DFT results

At the DFT-r2SCAN level, a Sn–vacancy defect pair (Sn_Ga–V_O) in IGZO (InGaZnO4) in P2/m (ordered cations, at the O site with nearest neighbours 2 Ga + 2 Zn (d_avg = 1.99 Å), spin moment 1 μB in the +2 charge state and 0 μB in the +1 charge state) (remark: one charge is never the lowest (negative U); the pair isn't bound at some charges; from an extrapolated curve; such values missed their lab check) shows a relaxation energy (charge +2, from the geometry of charge +1) of 0.79 eV and a Huang Rhys factor (charge +2, from the geometry of charge +1) of 32.